Formula & Case & Method & Remark & NQCC C_Q for ¹⁷O [MHz] \\
\hline
a-InGaZnO$_4$ at a low density of 5.53 g/cm³ & O atom (bonded to 3 In and 1 Ga; 3.52 Å from the defect) at an O vacancy (charge 0; the missing O was bonded to 4 In; nearest metals In at 2.0 Å, In at 2.1 Å, In at 2.5 Å, In at 2.5 Å and Ga at 3.5 Å) & HSE06 on r2SCAN geometries & such values missed their lab check; a learned potential made the glass & -1.97 \\